DFT results

orthorhombic Mg₄CdSSe₄ (Imm2) by GGA-PBE -> formation energy -1.14 eV/atom
pyrite-type PtP₂ (Pa-3) by r²SCAN -> theoretical minimum direct band gap 1.749 eV
SnSb₂S₂Te₂, 2D sheet by GGA-PBE (remark: doubtful: the k-points may have missed a band edge, or a crossing of bands) -> ionization potential (IP) 5.14 eV
tetragonal PtMnCu₂S₄ (I-42m) by GGA-PBE -> total magnetic moment per atom 0.28 μB/atom
hexagonal TiSiC₂ (P6₃mc), ε_biax = -2% in the (0001) plane by GGA-PBE -> cell length a 3.173 Å, cell parameter along the c axis 10.60 Å, density 3.593 g/cm3, average nearest-neighbor distance ⟨d_NN⟩ 1.917 Å, d_min(C–first shell) 1.890 Å, first-shell C bond distance (max.) 2.121 Å
orthorhombic VTa₃S₁₀ (Pmm2) by PBE+SOC -> theoretical electronic band gap 0.00 eV
tetragonal SnHfSr₂O₆ (I4/m) by MACE-MPA-0 (machine-learned potential) (remark: without LO-TO splitting) -> maximum zone-center phonon frequency (no LO-TO splitting) 744 cm-1
rhombohedral AgMo₆S₈ (R-3), ε_[1-100] = -0.75%, uniaxial by GFN1-xTB (tight binding) (remark: doubtful: the cells may differ in a second way, such as a distortion that only some of them made, so their differences needn't come from the stated change) -> V/N 19.1 Å3/atom